Relaxed structures from a DFT study of the reaction O-H* + BMe3 → O-BMe2* + CH4 (first ligand exchange) on hydroxylated α-Al2O3(0001), with 15.3 bridging OH per nm²

They can include metastable forms, forms that only their symmetry keeps from distorting, and reference structures, such as a clean host or a free molecule. Many lattices were held, and may come from another functional. Learned potentials proposed many of the starting structures, and made any amorphous part.

A slab (49 Al, 1 B, 3 C, 30 H and 84 O atoms), relaxed in r2SCAN+rVV10 with the first 35 atoms held:
167
Lattice="12.5758 0 0 -6.2879 10.891 0 0 0 22.5" pbc="T T F"
Al 0.001 0 6
Al 8.085 1.556 6
Al 3.594 3.112 6
Al -0.897 4.668 6
Al 7.187 6.224 6
Al 2.696 7.78 6
Al -1.796 9.335 6
O 11.002 0.59 6.137
O 1.299 1.069 6.137
O 3.871 1.453 6.137
O 6.511 2.146 6.137
O 9.383 2.625 6.137
O -0.621 3.009 6.137
O 2.019 3.702 6.137
O 4.892 4.181 6.137
O 7.464 4.565 6.137
O -2.472 5.258 6.137
O 0.401 5.737 6.137
O 2.972 6.121 6.137
O 5.612 6.814 6.137
O -4.091 7.293 6.137
O -1.519 7.677 6.137
O 1.121 8.369 6.137
O 3.994 8.848 6.137
O 6.565 9.233 6.137
O -3.37 9.925 6.137
O -0.498 10.404 6.137
O 2.074 10.789 6.137
Al 5.391 1.038 7.002
Al 0.899 2.594 7.002
Al 8.984 4.149 7.002
Al 4.492 5.705 7.002
Al 0.001 7.261 7.002
Al -4.491 8.817 7.002
Al 3.594 10.373 7.002
Al 2.695 0.519 7.281
Al 10.78 2.074 7.279
Al 6.29 3.63 7.279
Al 1.798 5.187 7.278
Al -2.696 6.743 7.276
Al 5.391 8.299 7.28
Al 0.899 9.855 7.277
O 4.276 0.069 8.279
O 6.788 0.557 8.273
O 9.6 0.93 8.276
O -0.213 1.623 8.277
O 2.295 2.123 8.287
O 5.109 2.491 8.283
O 7.871 3.176 8.276
O 10.38 3.67 8.271
O 0.622 4.045 8.284
O 3.379 4.73 8.285
O 5.887 5.222 8.28
O 8.698 5.598 8.274
O -1.118 6.291 8.27
O 1.399 6.782 8.275
O 4.206 7.151 8.279
O 6.971 7.846 8.276
O -3.094 8.339 8.274
O -0.284 8.712 8.277
O 2.478 9.4 8.275
O 4.992 9.893 8.275
O -4.773 10.269 8.277
Al 8.088 1.551 9.148
Al -0.905 4.666 9.14
Al 7.188 6.222 9.15
Al 2.694 7.78 9.147
Al 0.002 0 9.15
Al 3.601 3.11 9.16
Al -1.799 9.336 9.15
Al 5.391 1.035 9.609
Al 0.9 2.596 9.613
Al 8.977 4.144 9.606
Al 4.493 5.705 9.609
Al -0.012 7.274 9.595
Al -4.493 8.816 9.607
Al 3.594 10.369 9.607
O 6.708 2.028 10.449
O -0.628 3.233 10.446
O 0.189 5.64 10.433
O 3.805 8.73 10.45
O 8.364 0.113 10.457
O 11.19 0.474 10.46
O 1.115 0.968 10.465
O 3.862 1.678 10.453
O 9.201 2.514 10.459
O 2.225 3.611 10.506
O 4.69 4.088 10.501
O 7.46 4.784 10.457
O -2.294 5.142 10.458
O 2.966 6.314 10.469
O 5.805 6.699 10.453
O 8.299 7.184 10.459
O -1.524 7.902 10.456
O 1.309 8.243 10.462
O 6.566 9.458 10.456
O -3.184 9.812 10.461
O -0.68 10.294 10.461
Al 1.733 5.207 11.326
Al 2.698 0.512 11.388
Al 10.783 2.068 11.382
Al 6.305 3.618 11.384
Al -2.696 6.74 11.383
Al 5.398 8.296 11.38
Al 0.908 9.843 11.386
Al 12.556 0.017 11.722
Al 8.07 1.566 11.716
Al 3.595 3.109 11.745
Al -0.935 4.681 11.707
Al 7.165 6.239 11.718
Al 2.687 7.785 11.718
Al -1.813 9.351 11.718
O 5.157 2.604 12.504
O 0.637 4.218 12.493
O 4.238 7.318 12.514
O 6.95 0.429 12.602
H 4.822 0.602 12.635
O 9.612 1.095 12.559
O -0.419 1.543 12.617
O 2.451 1.998 12.607
H 0.338 2.156 12.628
O 7.671 3.09 12.617
O -2.039 3.549 12.605
H 8.427 3.704 12.647
O 6.037 5.102 12.596
O 8.708 5.762 12.556
O -1.321 6.203 12.612
O 1.581 6.62 12.581
H -0.574 6.826 12.639
O 6.767 7.761 12.617
O -2.942 8.22 12.6
H 7.524 8.372 12.647
O -0.271 8.865 12.56
O 2.274 9.3 12.621
O 5.137 9.777 12.592
O -4.765 10.434 12.56
O -2.217 10.872 12.618
H 3.035 9.908 12.654
H 4.07 5.187 12.765
O 3.312 4.578 12.924
H 7.339 0.152 13.436
H 5.331 2.759 13.434
H -1.649 3.272 13.439
H 0.789 4.402 13.423
H 6.383 4.822 13.449
H 4.403 7.441 13.449
H -2.563 7.94 13.438
H 5.486 9.483 13.438
H 9.778 1.344 13.468
H 2.799 1.732 13.463
H 8.877 5.998 13.469
H 1.9 6.359 13.45
H -0.104 9.122 13.468
H -4.594 10.665 13.474
B 3.259 4.535 14.643
H 1.351 3.239 14.829
H 4.093 2.374 14.943
H 4.766 6.244 14.892
H 3.091 6.849 14.906
H 5.356 3.625 15.014
H 1.006 4.984 15.018
C 4.292 3.42 15.215
C 1.765 4.197 15.17
C 3.732 5.994 15.169
H 4.214 3.448 16.309
H 1.835 4.118 16.261
H 3.719 5.96 16.265

A slab (49 Al, 1 B, 3 C, 30 H and 84 O atoms), relaxed in r2SCAN+rVV10 with the first 35 atoms held:
167
Lattice="12.5758 0 0 -6.2879 10.891 0 0 0 22.5" pbc="T T F"
Al 0.001 0 6
Al 8.085 1.556 6
Al 3.594 3.112 6
Al -0.897 4.668 6
Al 7.187 6.224 6
Al 2.696 7.78 6
Al -1.796 9.335 6
O 11.002 0.59 6.137
O 1.299 1.069 6.137
O 3.871 1.453 6.137
O 6.511 2.146 6.137
O 9.383 2.625 6.137
O -0.621 3.009 6.137
O 2.019 3.702 6.137
O 4.892 4.181 6.137
O 7.464 4.565 6.137
O -2.472 5.258 6.137
O 0.401 5.737 6.137
O 2.972 6.121 6.137
O 5.612 6.814 6.137
O -4.091 7.293 6.137
O -1.519 7.677 6.137
O 1.121 8.369 6.137
O 3.994 8.848 6.137
O 6.565 9.233 6.137
O -3.37 9.925 6.137
O -0.498 10.404 6.137
O 2.074 10.789 6.137
Al 5.391 1.038 7.002
Al 0.899 2.594 7.002
Al 8.984 4.149 7.002
Al 4.492 5.705 7.002
Al 0.001 7.261 7.002
Al -4.491 8.817 7.002
Al 3.594 10.373 7.002
Al 2.695 0.519 7.281
Al 10.78 2.074 7.279
Al 6.29 3.63 7.279
Al 1.798 5.186 7.279
Al -2.695 6.743 7.276
Al 5.391 8.299 7.279
Al 0.899 9.856 7.277
O 4.276 0.069 8.277
O 6.788 0.558 8.275
O 9.599 0.93 8.276
O -0.215 1.624 8.277
O 2.296 2.123 8.288
O 5.11 2.492 8.281
O 7.871 3.175 8.276
O 10.381 3.669 8.274
O 0.62 4.044 8.284
O 3.379 4.731 8.285
O 5.886 5.222 8.28
O 8.7 5.598 8.273
O -1.117 6.291 8.273
O 1.399 6.78 8.276
O 4.205 7.152 8.278
O 6.971 7.844 8.275
O -3.094 8.338 8.273
O -0.284 8.711 8.274
O 2.48 9.401 8.275
O 4.991 9.893 8.276
O -4.774 10.267 8.274
Al 0.002 0 9.149
Al -0.904 4.667 9.145
Al 7.188 6.22 9.147
Al 2.694 7.781 9.144
Al -1.799 9.336 9.149
Al 8.088 1.552 9.15
Al 3.602 3.111 9.159
Al 5.39 1.036 9.609
Al 0.9 2.596 9.613
Al 8.978 4.145 9.607
Al 4.493 5.704 9.61
Al -0.01 7.272 9.597
Al -4.495 8.815 9.606
Al 3.593 10.37 9.607
O 0.189 5.633 10.438
O 1.312 8.255 10.447
O 8.362 0.116 10.458
O 11.187 0.473 10.463
O 1.109 0.959 10.451
O 3.868 1.682 10.451
O 6.699 2.031 10.46
O 9.2 2.515 10.461
O -0.62 3.233 10.462
O 2.217 3.621 10.503
O 4.686 4.084 10.502
O 7.46 4.784 10.451
O -2.292 5.14 10.462
O 2.974 6.318 10.475
O 5.801 6.704 10.452
O 8.3 7.183 10.457
O -1.523 7.901 10.457
O 3.808 8.731 10.457
O 6.563 9.453 10.457
O -3.185 9.81 10.456
O -0.683 10.295 10.459
Al 1.736 5.209 11.339
Al 2.695 0.51 11.376
Al 10.783 2.067 11.387
Al 6.3 3.621 11.395
Al -2.695 6.74 11.384
Al 5.397 8.289 11.385
Al 0.903 9.846 11.383
Al 12.554 0.013 11.718
Al 8.068 1.569 11.719
Al 3.585 3.114 11.742
Al -0.932 4.681 11.718
Al 7.171 6.238 11.709
Al 2.685 7.793 11.71
Al -1.817 9.355 11.717
O 2.416 1.991 12.533
O 1.544 6.649 12.524
O 6.945 0.432 12.599
O 9.609 1.093 12.563
O -0.418 1.538 12.618
H 0.345 2.143 12.625
O 5.127 2.624 12.557
O 7.664 3.088 12.622
O -2.038 3.547 12.612
O 0.636 4.232 12.553
O 6.033 5.108 12.555
O 8.709 5.761 12.554
O -1.32 6.208 12.615
H -0.572 6.832 12.624
O 4.218 7.309 12.558
O 6.764 7.755 12.619
O -2.944 8.22 12.598
H 7.518 8.371 12.645
O -0.275 8.871 12.56
O 2.272 9.304 12.621
O 5.139 9.769 12.6
O -4.768 10.426 12.554
O -2.228 10.873 12.614
H 4.801 0.612 12.652
H 8.409 3.713 12.658
H 3.025 9.92 12.654
H 4.005 5.235 12.764
O 3.272 4.595 12.917
H 7.325 0.159 13.439
H 2.66 1.775 13.436
H -1.642 3.262 13.44
H 1.762 6.45 13.439
H -2.566 7.941 13.436
H 5.522 9.49 13.436
H 9.771 1.35 13.471
H 5.286 2.851 13.475
H 0.784 4.499 13.463
H 6.296 4.885 13.451
H 8.866 5.996 13.47
H 4.37 7.554 13.472
H -0.111 9.133 13.467
H -4.575 10.651 13.465
B 3.209 4.54 14.654
H 1.688 2.809 14.835
H 5.131 5.793 14.884
H 3.386 2.268 14.976
H 5.451 4.05 15
H 1.146 5.63 15.005
H 2.536 6.741 15.011
C 2.691 3.1 15.169
C 4.705 4.833 15.203
C 2.224 5.706 15.224
H 2.637 3.163 16.263
H 4.645 4.877 16.298
H 2.275 5.627 16.316

A slab (49 Al, 1 B, 3 C, 30 H and 84 O atoms), relaxed in r2SCAN+rVV10 with the first 35 atoms held:
167
Lattice="12.5758 0 0 -6.2879 10.891 0 0 0 22.5" pbc="T T F"
Al 0.001 0 6
Al 8.085 1.556 6
Al 3.594 3.112 6
Al -0.897 4.668 6
Al 7.187 6.224 6
Al 2.696 7.78 6
Al -1.796 9.335 6
O 11.002 0.59 6.137
O 1.299 1.069 6.137
O 3.871 1.453 6.137
O 6.511 2.146 6.137
O 9.383 2.625 6.137
O -0.621 3.009 6.137
O 2.019 3.702 6.137
O 4.892 4.181 6.137
O 7.464 4.565 6.137
O -2.472 5.258 6.137
O 0.401 5.737 6.137
O 2.972 6.121 6.137
O 5.612 6.814 6.137
O -4.091 7.293 6.137
O -1.519 7.677 6.137
O 1.121 8.369 6.137
O 3.994 8.848 6.137
O 6.565 9.233 6.137
O -3.37 9.925 6.137
O -0.498 10.404 6.137
O 2.074 10.789 6.137
Al 5.391 1.038 7.002
Al 0.899 2.594 7.002
Al 8.984 4.149 7.002
Al 4.492 5.705 7.002
Al 0.001 7.261 7.002
Al -4.491 8.817 7.002
Al 3.594 10.373 7.002
Al 2.695 0.519 7.279
Al 10.78 2.075 7.279
Al 6.289 3.631 7.279
Al 1.798 5.187 7.279
Al -2.694 6.742 7.278
Al 5.39 8.299 7.279
Al 0.899 9.854 7.278
O 4.276 0.066 8.279
O 6.787 0.558 8.276
O 9.598 0.932 8.277
O -0.215 1.622 8.278
O 2.296 2.116 8.278
O 5.107 2.488 8.278
O 7.869 3.178 8.278
O 10.38 3.671 8.275
O 0.617 4.043 8.278
O 3.377 4.733 8.28
O 5.889 5.226 8.277
O 8.7 5.6 8.277
O -1.114 6.29 8.278
O 1.398 6.782 8.276
O 4.208 7.154 8.278
O 6.97 7.846 8.279
O -3.094 8.338 8.276
O -0.283 8.711 8.277
O 2.479 9.402 8.277
O 4.991 9.894 8.276
O -4.774 10.267 8.278
Al 0.001 -0.001 9.149
Al 8.086 1.554 9.149
Al -0.897 4.666 9.148
Al 7.187 6.222 9.15
Al 2.695 7.779 9.148
Al -1.796 9.333 9.149
Al 3.595 3.11 9.15
Al 5.388 1.037 9.606
Al 0.896 2.595 9.608
Al 8.98 4.149 9.606
Al 4.488 5.706 9.607
Al -0.003 7.262 9.606
Al -4.494 8.817 9.607
Al 3.591 10.373 9.606
O 8.36 0.12 10.459
O 11.187 0.477 10.464
O 1.111 0.965 10.463
O 3.866 1.676 10.456
O 6.698 2.032 10.459
O 9.196 2.519 10.462
O -0.626 3.232 10.455
O 2.208 3.591 10.471
O 4.702 4.078 10.466
O 7.461 4.788 10.459
O -2.289 5.145 10.463
O 0.211 5.632 10.459
O 2.968 6.339 10.462
O 5.798 6.7 10.462
O 8.297 7.187 10.463
O -1.522 7.901 10.46
O 1.305 8.255 10.463
O 3.804 8.742 10.457
O 6.563 9.457 10.459
O -3.186 9.812 10.463
O -0.685 10.298 10.462
Al 2.696 0.516 11.38
Al 10.78 2.073 11.383
Al 6.291 3.627 11.38
Al 1.793 5.184 11.384
Al -2.694 6.74 11.383
Al 5.39 8.297 11.38
Al 0.901 9.851 11.383
Al 12.553 0.02 11.718
Al 8.063 1.574 11.716
Al 3.576 3.128 11.719
Al -0.921 4.687 11.713
Al 7.163 6.242 11.718
Al 2.672 7.796 11.715
Al -1.818 9.354 11.717
O 5.122 2.645 12.541
O 0.623 4.209 12.545
O 4.219 7.324 12.542
O 6.94 0.44 12.604
H 4.825 0.6 12.636
O 9.605 1.099 12.562
O -0.423 1.542 12.624
O 2.451 1.998 12.61
H 0.33 2.16 12.638
O 7.662 3.097 12.624
O -2.043 3.554 12.604
H 8.418 3.71 12.644
O 6.04 5.107 12.607
H 3.939 5.264 12.647
O 8.706 5.766 12.561
O -1.321 6.207 12.623
O 1.551 6.66 12.602
H -0.567 6.822 12.642
O 6.761 7.763 12.624
O -2.941 8.22 12.606
H 7.516 8.378 12.646
O -0.276 8.878 12.562
O 2.271 9.316 12.623
O 5.14 9.778 12.602
H 3.028 9.929 12.646
O -4.767 10.435 12.561
O -2.219 10.877 12.622
O 3.183 4.646 12.66
H 7.338 0.155 13.431
H 2.862 1.693 13.424
H -1.644 3.27 13.432
H 6.444 4.804 13.425
H 1.934 6.376 13.437
H -2.54 7.931 13.43
H 5.53 9.485 13.431
H 9.772 1.361 13.468
H 5.291 2.864 13.458
H 0.782 4.446 13.459
H 8.874 6.023 13.468
H 4.376 7.556 13.458
H -0.107 9.138 13.468
H -4.6 10.692 13.468
H 4.752 6.252 15.008
H 1.392 3.385 15.099
H 3.084 6.891 15.15
H 3.966 2.495 15.166
H 5.296 3.69 15.263
H 1.032 5.136 15.272
B 3.242 4.635 15.379
C 3.776 6.109 15.483
C 4.272 3.461 15.58
C 1.711 4.325 15.563
H 1.552 4.193 16.644
H 3.932 6.293 16.558
H 4.335 3.304 16.668

A slab (49 Al, 1 B, 3 C, 30 H and 84 O atoms), relaxed in r2SCAN+rVV10 with the first 35 atoms held:
167
Lattice="12.5758 0 0 -6.2879 10.891 0 0 0 22.5" pbc="T T F"
Al 0.001 0 6
Al 8.085 1.556 6
Al 3.594 3.112 6
Al -0.897 4.668 6
Al 7.187 6.224 6
Al 2.696 7.78 6
Al -1.796 9.335 6
O 11.002 0.59 6.137
O 1.299 1.069 6.137
O 3.871 1.453 6.137
O 6.511 2.146 6.137
O 9.383 2.625 6.137
O -0.621 3.009 6.137
O 2.019 3.702 6.137
O 4.892 4.181 6.137
O 7.464 4.565 6.137
O -2.472 5.258 6.137
O 0.401 5.737 6.137
O 2.972 6.121 6.137
O 5.612 6.814 6.137
O -4.091 7.293 6.137
O -1.519 7.677 6.137
O 1.121 8.369 6.137
O 3.994 8.848 6.137
O 6.565 9.233 6.137
O -3.37 9.925 6.137
O -0.498 10.404 6.137
O 2.074 10.788 6.137
Al 5.39 1.038 7.002
Al 0.899 2.594 7.002
Al 8.984 4.149 7.002
Al 4.492 5.705 7.002
Al 0.001 7.261 7.002
Al -4.49 8.817 7.002
Al 3.594 10.373 7.002
Al 2.695 0.519 7.279
Al 10.78 2.075 7.279
Al 6.289 3.631 7.278
Al 1.798 5.187 7.279
Al -2.694 6.742 7.279
Al 5.391 8.299 7.279
Al 0.899 9.854 7.278
O 4.276 0.066 8.279
O 6.787 0.559 8.276
O 9.598 0.932 8.277
O -0.215 1.622 8.278
O 2.296 2.116 8.278
O 5.107 2.488 8.278
O 7.869 3.178 8.278
O 10.381 3.671 8.275
O 0.617 4.044 8.278
O 3.377 4.734 8.28
O 5.889 5.226 8.277
O 8.7 5.6 8.277
O -1.114 6.29 8.278
O 1.398 6.782 8.277
O 4.208 7.154 8.278
O 6.97 7.846 8.279
O -3.094 8.338 8.277
O -0.283 8.711 8.277
O 2.479 9.402 8.278
O 4.991 9.894 8.276
O -4.774 10.267 8.277
Al 0.001 -0.001 9.149
Al 8.086 1.555 9.149
Al 3.595 3.11 9.15
Al -0.897 4.666 9.148
Al 2.696 7.779 9.149
Al -1.795 9.333 9.149
Al 7.187 6.222 9.15
Al 5.388 1.037 9.606
Al 0.897 2.595 9.608
Al 8.98 4.15 9.606
Al 4.489 5.706 9.607
Al -0.003 7.261 9.607
Al -4.494 8.817 9.607
Al 3.59 10.373 9.607
O 8.36 0.121 10.459
O 11.187 0.477 10.464
O 1.111 0.965 10.463
O 3.867 1.676 10.456
O 6.698 2.032 10.46
O 9.196 2.52 10.462
O -0.625 3.232 10.456
O 2.207 3.591 10.471
O 4.702 4.078 10.466
O 7.461 4.788 10.459
O -2.288 5.145 10.463
O 0.212 5.632 10.46
O 2.969 6.339 10.463
O 5.798 6.7 10.463
O 8.297 7.187 10.463
O -1.521 7.901 10.46
O 1.305 8.255 10.464
O 3.804 8.742 10.458
O 6.563 9.457 10.459
O -3.186 9.812 10.464
O -0.685 10.298 10.462
Al 2.695 0.516 11.38
Al 10.78 2.073 11.382
Al 6.29 3.627 11.38
Al 1.794 5.184 11.386
Al -2.694 6.74 11.382
Al 5.39 8.297 11.381
Al 0.9 9.851 11.383
Al 12.553 0.02 11.718
Al 8.063 1.574 11.716
Al 3.576 3.127 11.718
Al -0.921 4.687 11.714
Al 7.163 6.242 11.719
Al 2.672 7.797 11.715
Al -1.819 9.354 11.717
O 5.122 2.646 12.542
O 0.623 4.21 12.549
O 4.218 7.326 12.547
O 6.94 0.44 12.605
H 4.825 0.601 12.637
O 9.605 1.099 12.562
O -0.423 1.542 12.624
O 2.452 1.997 12.61
H 0.33 2.16 12.639
O 7.662 3.097 12.623
O -2.043 3.554 12.604
H 8.419 3.709 12.643
O 6.041 5.106 12.608
H 3.938 5.263 12.649
O 8.706 5.766 12.561
O -1.322 6.208 12.623
O 1.553 6.66 12.605
H -0.567 6.823 12.644
O 6.762 7.764 12.624
O -2.942 8.22 12.605
H 7.517 8.378 12.646
O -0.277 8.878 12.563
O 2.271 9.317 12.623
O 5.142 9.778 12.603
H 3.027 9.931 12.645
O -4.767 10.436 12.561
O -2.219 10.878 12.623
O 3.183 4.645 12.658
H 7.341 0.154 13.43
H 2.867 1.691 13.422
H -1.643 3.269 13.431
H 6.451 4.8 13.423
H 1.943 6.376 13.437
H -2.541 7.931 13.43
H 5.536 9.485 13.43
H 9.772 1.361 13.468
H 5.287 2.87 13.459
H 0.779 4.455 13.462
H 8.877 6.024 13.468
H 4.37 7.573 13.46
H -0.114 9.148 13.468
H -4.603 10.698 13.468
H 4.776 6.169 14.949
H 1.432 3.36 15.072
H 3.988 2.434 15.185
H 3.138 6.836 15.223
H 5.329 3.61 15.321
H 1.079 5.104 15.31
B 3.282 4.578 15.427
C 3.84 6.044 15.504
C 4.298 3.389 15.621
C 1.747 4.277 15.583
H 4.092 6.224 16.561
H 4.345 3.207 16.706
H 1.563 4.097 16.653

A slab (49 Al, 1 B, 2 C, 26 H and 84 O atoms), relaxed in r2SCAN+rVV10 with the first 35 atoms held:
162
Lattice="12.5758 0 0 -6.2879 10.891 0 0 0 22.5" pbc="T T F"
Al 0.001 0 6
Al 8.085 1.556 6
Al 3.594 3.112 6
Al -0.897 4.668 6
Al 7.187 6.224 6
Al 2.696 7.78 6
Al -1.796 9.335 6
O 11.002 0.59 6.137
O 1.299 1.069 6.137
O 3.871 1.453 6.137
O 6.511 2.146 6.137
O 9.383 2.625 6.137
O -0.621 3.009 6.137
O 2.019 3.702 6.137
O 4.892 4.181 6.137
O 7.464 4.565 6.137
O -2.472 5.258 6.137
O 0.401 5.737 6.137
O 2.972 6.121 6.137
O 5.612 6.814 6.137
O -4.091 7.293 6.137
O -1.519 7.677 6.137
O 1.121 8.369 6.137
O 3.994 8.848 6.137
O 6.565 9.233 6.137
O -3.37 9.925 6.137
O -0.498 10.404 6.137
O 2.074 10.789 6.137
Al 5.391 1.038 7.002
Al 0.899 2.594 7.002
Al 8.984 4.149 7.002
Al 4.492 5.705 7.002
Al 0.001 7.261 7.002
Al -4.491 8.817 7.002
Al 3.594 10.373 7.002
Al 2.696 0.519 7.278
Al 10.78 2.075 7.277
Al 6.288 3.632 7.279
Al 1.797 5.188 7.28
Al -2.695 6.742 7.278
Al 5.39 8.298 7.281
Al 0.899 9.855 7.278
O 4.277 0.066 8.278
O 6.787 0.56 8.275
O 9.599 0.932 8.275
O -0.214 1.623 8.277
O 2.297 2.115 8.274
O 5.107 2.487 8.276
O 7.869 3.178 8.277
O 10.38 3.671 8.272
O 0.617 4.046 8.277
O 3.376 4.738 8.284
O 5.888 5.226 8.273
O 8.7 5.6 8.275
O -1.111 6.289 8.281
O 1.399 6.783 8.282
O 4.203 7.152 8.286
O 6.971 7.847 8.276
O -3.092 8.338 8.275
O -0.28 8.711 8.279
O 2.476 9.401 8.281
O 4.991 9.894 8.275
O -4.773 10.267 8.276
Al 0.002 0 9.148
Al 8.088 1.555 9.147
Al 3.594 3.11 9.148
Al -0.897 4.663 9.146
Al 7.184 6.221 9.146
Al -1.794 9.333 9.146
Al 2.692 7.782 9.161
Al 5.389 1.038 9.605
Al 0.899 2.595 9.606
Al 8.98 4.15 9.604
Al 4.482 5.707 9.615
Al 0.001 7.259 9.609
Al -4.492 8.818 9.604
Al 3.593 10.373 9.606
O -0.626 3.235 10.448
O 8.36 0.127 10.451
O 11.187 0.478 10.461
O 1.113 0.964 10.46
O 3.872 1.674 10.458
O 6.696 2.034 10.462
O 9.198 2.522 10.46
O 2.21 3.584 10.458
O 4.708 4.074 10.46
O 7.462 4.788 10.457
O -2.285 5.146 10.457
O 0.223 5.64 10.479
O 2.95 6.342 10.494
O 5.802 6.699 10.452
O 8.298 7.187 10.455
O -1.519 7.902 10.46
O 1.302 8.246 10.484
O 3.807 8.738 10.455
O 6.566 9.459 10.454
O -3.183 9.813 10.46
O -0.682 10.298 10.461
Al 2.697 0.515 11.382
Al 10.783 2.077 11.379
Al 6.291 3.63 11.381
Al 1.802 5.167 11.407
Al -2.702 6.74 11.373
Al 5.401 8.3 11.374
Al 0.904 9.856 11.374
Al 12.555 0.021 11.717
Al 8.063 1.579 11.713
Al 3.579 3.123 11.712
Al -0.917 4.691 11.708
Al 7.162 6.243 11.713
Al 2.69 7.797 11.742
Al -1.817 9.353 11.711
O 0.63 4.209 12.525
O 4.256 7.317 12.517
O 6.942 0.442 12.605
H 4.822 0.603 12.642
O 9.607 1.105 12.558
O -0.421 1.546 12.617
O 2.45 1.995 12.602
H 0.336 2.158 12.63
O 5.119 2.65 12.56
O 7.664 3.099 12.621
O -2.036 3.561 12.604
H 8.418 3.715 12.641
O 3.172 4.636 12.616
O 6.042 5.109 12.606
H 3.913 5.265 12.647
O 8.705 5.765 12.555
O -1.334 6.216 12.606
H -0.613 6.868 12.626
O 6.773 7.768 12.614
O -2.947 8.224 12.596
H 7.531 8.378 12.638
O -0.277 8.878 12.582
O 2.283 9.351 12.579
O 5.14 9.781 12.594
H 3.037 9.968 12.601
O -4.766 10.435 12.558
O -2.216 10.873 12.622
O 1.636 6.696 12.784
H 7.362 0.155 13.421
H 2.845 1.711 13.432
H -1.634 3.272 13.429
H 0.823 4.394 13.445
H 6.451 4.818 13.427
H 4.455 7.424 13.446
H -2.566 7.943 13.432
H 5.508 9.483 13.431
H 9.775 1.359 13.466
H 5.282 2.915 13.466
H 8.875 6.022 13.461
H -0.16 9.236 13.465
H -4.6 10.687 13.467
B 1.635 6.713 14.144
H 3.156 8.411 14.543
H -0.25 5.505 14.619
C 0.733 5.739 15.036
C 2.517 7.686 15.042
H 1.274 4.795 15.212
H 3.117 7.071 15.728
H 1.849 8.255 15.703
H 0.582 6.159 16.035

A slab (49 Al, 1 B, 2 C, 26 H and 84 O atoms), relaxed in r2SCAN+rVV10 with the first 35 atoms held:
162
Lattice="12.5758 0 0 -6.2879 10.891 0 0 0 22.5" pbc="T T F"
Al 0.001 0 6
Al 8.085 1.556 6
Al 3.594 3.112 6
Al -0.897 4.668 6
Al 7.187 6.224 6
Al 2.696 7.78 6
Al -1.796 9.335 6
O 11.002 0.59 6.137
O 1.299 1.069 6.137
O 3.871 1.453 6.137
O 6.511 2.146 6.137
O 9.383 2.625 6.137
O -0.621 3.009 6.137
O 2.019 3.702 6.137
O 4.892 4.181 6.137
O 7.464 4.565 6.137
O -2.472 5.258 6.137
O 0.401 5.737 6.137
O 2.972 6.121 6.137
O 5.612 6.814 6.137
O -4.091 7.293 6.137
O -1.519 7.677 6.137
O 1.121 8.369 6.137
O 3.994 8.848 6.137
O 6.565 9.233 6.137
O -3.37 9.925 6.137
O -0.498 10.404 6.137
O 2.074 10.789 6.137
Al 5.391 1.038 7.002
Al 0.899 2.594 7.002
Al 8.984 4.149 7.002
Al 4.492 5.705 7.002
Al 0.001 7.261 7.002
Al -4.491 8.817 7.002
Al 3.594 10.373 7.002
Al 2.696 0.519 7.277
Al 10.78 2.075 7.278
Al 6.289 3.632 7.278
Al 1.797 5.188 7.281
Al -2.695 6.742 7.278
Al 5.39 8.298 7.281
Al 0.899 9.854 7.278
O 4.276 0.065 8.275
O 6.788 0.56 8.274
O 9.6 0.932 8.275
O -0.215 1.623 8.277
O 2.297 2.114 8.272
O 5.107 2.486 8.273
O 7.87 3.179 8.277
O 10.381 3.672 8.274
O 0.617 4.046 8.278
O 3.375 4.738 8.284
O 5.889 5.227 8.273
O 8.7 5.6 8.276
O -1.11 6.288 8.282
O 1.4 6.783 8.283
O 4.203 7.152 8.287
O 6.969 7.846 8.278
O -3.094 8.337 8.274
O -0.28 8.709 8.277
O 2.477 9.401 8.282
O 4.99 9.894 8.275
O -4.774 10.267 8.276
Al 0.001 0 9.148
Al 8.088 1.556 9.147
Al 3.595 3.11 9.143
Al -0.895 4.663 9.149
Al 7.184 6.221 9.148
Al -1.795 9.332 9.144
Al 2.693 7.782 9.163
Al 5.391 1.037 9.602
Al 0.898 2.595 9.606
Al 8.982 4.152 9.604
Al 4.481 5.706 9.616
Al 0.001 7.258 9.61
Al -4.496 8.818 9.605
Al 3.593 10.372 9.606
O -0.625 3.238 10.45
O 4.715 4.067 10.447
O 8.361 0.127 10.451
O 11.187 0.48 10.46
O 1.112 0.964 10.46
O 3.872 1.67 10.453
O 6.699 2.034 10.458
O 9.198 2.523 10.459
O 2.21 3.58 10.457
O 7.464 4.791 10.457
O -2.284 5.15 10.46
O 0.227 5.643 10.487
O 2.953 6.345 10.502
O 5.794 6.7 10.463
O 8.293 7.188 10.459
O -1.524 7.899 10.455
O 1.304 8.248 10.48
O 3.805 8.738 10.459
O 6.563 9.459 10.457
O -3.186 9.812 10.458
O -0.683 10.298 10.454
Al 2.696 0.514 11.381
Al 10.783 2.08 11.379
Al 6.295 3.629 11.377
Al 1.813 5.159 11.419
Al -2.703 6.742 11.377
Al 5.391 8.301 11.381
Al 0.903 9.858 11.372
Al 12.555 0.025 11.715
Al 8.064 1.577 11.714
Al 3.59 3.112 11.699
Al -0.918 4.698 11.713
Al 7.16 6.245 11.717
Al 2.671 7.792 11.746
Al -1.819 9.355 11.705
O 0.618 4.212 12.539
O -0.275 8.874 12.546
O 6.937 0.442 12.596
H 4.826 0.598 12.638
O 9.608 1.106 12.556
O -0.422 1.549 12.617
O 2.456 1.996 12.601
H 0.333 2.164 12.633
O 5.127 2.643 12.552
O 7.665 3.099 12.62
O -2.041 3.565 12.602
H 8.422 3.712 12.64
O 3.201 4.627 12.581
O 6.041 5.107 12.603
H 3.935 5.26 12.636
O 8.704 5.769 12.558
O -1.326 6.222 12.623
H -0.62 6.891 12.606
O 4.232 7.332 12.556
O 6.764 7.769 12.62
O -2.947 8.226 12.594
H 7.52 8.382 12.641
O 2.291 9.349 12.583
O 5.14 9.786 12.598
H 3.05 9.958 12.598
O -4.768 10.437 12.56
O -2.216 10.872 12.618
O 1.631 6.665 12.792
H 7.322 0.164 13.432
H 2.856 1.707 13.426
H -1.644 3.277 13.429
H 6.442 4.816 13.427
H -2.571 7.95 13.434
H 5.522 9.499 13.432
H 9.776 1.355 13.466
H 5.284 2.909 13.458
H 0.793 4.412 13.461
H 8.879 6.021 13.466
H 4.416 7.531 13.474
H -0.139 9.142 13.456
H -4.602 10.698 13.466
B 1.523 6.623 14.149
H 2.065 4.403 14.596
H 1.474 8.848 14.583
C 1.157 7.902 15.023
C 1.71 5.324 15.059
H 0.061 7.909 15.136
H 0.797 5.131 15.641
H 2.46 5.583 15.818
H 1.549 7.83 16.042
